First-principles data

* cubic Ni3Si (space group #221), interstitial phosphorus (P_i), P at its preferred site, with 6 Ni and 2 Si in its coordination shell: r2SCAN minimum P-Ni distance 2.01 Å, minimum P-Si distance 2.29 Å, P offset from the nearest ideal Ni position 1.32 Å